Q: What does PBEsol give for a single Co adatom on Rh(111) under 3% of biaxial tension?
A: The adatom–Rh bond length (shortest) at the most stable site is 2.30 Å, the zad − z_top(clean) at the lowest-energy site is 1.52 Å, the Bader charge at the lowest-energy site is 0.29 e, the Hirshfeld spin moment (absolute value) of the adsorbed atom at its global-minimum adsorption site is 2.12 μ_B and the hcp−fcc hollow-site energy difference is -0.154 eV.